Q: What does r2SCAN+D3(BJ) give for Br substituting for S (site 8 of 8) in HfZr2TiS8 in P1 (1 in 16)?
A: The unit cell dimension a is 3.597 Å, the unit-cell edge length b is 6.227 Å, the cell length c is 12.28 Å, the mean distance between the dopant and its 3 nearest neighbours is 2.769 Å and the volumetric strain based on volume per atom is 0.608 %.